Simulation summary

r²SCAN predicts that monoclinic Ag$_2$Au$_8$Ga (C2/m) has a formation enthalpy of -0.05 eV per atom. r2SCAN + SOC gives rhombohedral RbAgSn$_2$Br$_6$ (R3) a r²SCAN energy gap with spin-orbit interaction of 2.02 eV. r2SCAN+U gives monoclinic SrGd$_2$Co$_2$O$_7$ (P2$_1$) a cell volume per atom of 12.1 Å³ per atom. r2SCAN shifted to the HSE06 gap predicts that monoclinic Cs$_2$PmTbO$_4$ (P2/m) (remark: 4f levels left out) has a photon energy hν at the 1 per micron onset of direct absorption of 4.09 eV, a theoretical offset of the absorption onset above the band gap of 0.22 eV, a photon energy hν at the 10 per micron onset of direct absorption of 5.87 eV, an absorption coefficient at 589 nm from direct transitions of 0.00 per μm and an ideal solar cell efficiency for a 0.5 μm thick absorber with direct absorption only of 0.0 %. r²SCAN predicts that tetragonal Ti$_2$MnFe (P4/mmm) has a ⟨V$_{Bader}$⟩(Ti) of 10.5 Å³, a ⟨V$_{Bader}$⟩(Mn) of 17.4 Å³ and a ⟨V$_{Bader}$⟩(Fe) of 16.9 Å³. r²SCAN gives tetragonal WCrCo$_2$ (P4/mmm) a plasma energy ħω_p of 4.97 eV, an rms band velocity at the Fermi level of 4.69 ×10⁵ m/s, a λ × ρ$_0$ of 10.0 ×10⁻¹⁶ Ω m², a minimum plasma frequency of 4.72 eV, a maximum plasma frequency of 5.43 eV and a ρλ along the most favorable axis of 8.72 ×10⁻¹⁶ Ω m². HSE06 gives rhombohedral TaSe (R$\bar{3}$m) a theoretical E$_g$ of 0.00 eV. r²SCAN gives NpTlSbO6 (Imma) an energy above the hull (EAH) of 12 meV per atom, a cohesive energy per atom of 4.98 eV per atom, a mass density of 7.15 g/cm³ and a DFT+SOC formation energy of -2.091 eV per atom. r²SCAN predicts that cubic HfNbMnCo (F$\bar{4}$3m) has an ε″ (interband, 0.5 eV) of 63, an ε″ (interband, 0.75 eV) of 17, an ε″ (interband, 1 eV) of 23, an ε″ (interband, 1.25 eV) of 32, an ε″ (interband, 1.5 eV) of 29 and an ε″ (interband, 2 eV) of 26. r²SCAN gives orthorhombic BaSi$_6$ (Cmcm) (remark: metallic, and in good metals electrons carry most of the heat) an electronic heat conductivity λ$_e$ at 300 K by the Wiedemann–Franz–Lorenz law of 23 W/(m·K), a B/G ratio of 1.72, a v$_l$ of 6.22 km/s, a S-wave velocity V$_S$ of 3.56 km/s, an average sound speed v$_{avg}$ of 3.96 km/s, a Debye temperature θ$_D$ of 434 K and a glass limit of κ$_{lat}$ of 1.0 W/(m·K). r²SCAN predicts that Y2Si9B36C (Cm) has a linear pressure coefficient of E$_g$ of -7.7 meV/GPa, a theoretical bandgap volume deformation potential α$_V$ of 1.33 eV, a theoretical volume deformation potential of the minimum direct band gap of 0.97 eV and a bulk modulus of elasticity of 173 GPa. r2SCAN+rVV10 shifted to the HSE06 gap predicts that Na4Ra3P4 (Immm) has a n$_a$(589 nm) of 3.02, a refractive index at 589 nm for light polarized along b of 3.15 and an index of refraction along c at a wavelength of 589 nm of 2.97. r²SCAN gives hexagonal yttrium scandate (YScO$_3$) (P6$_3$cm) a B/G ratio of 2.12, a v$_l$ of 7.63 km/s, a S-wave velocity V$_S$ of 4.10 km/s, an average sound speed v$_{avg}$ of 4.58 km/s, a Debye temperature θ$_D$ of 575 K and a glass limit of κ$_{lat}$ of 1.6 W/(m·K). r²SCAN gives tetragonal Sc$_{12}$MgIn$_3$ (P4/mmm) an electron population outside the atomic regions per formula unit of 0.62. r²SCAN predicts that YIr5Si2 (Immm) has a density of states at the Fermi level of 0.70 per eV per atom. r²SCAN predicts that tetragonal Cr$_2$NiIr (P4/mmm) has a minimum Cr–Cr interatomic distance of 2.61 Å and a shortest Ni–Ir distance of 2.61 Å.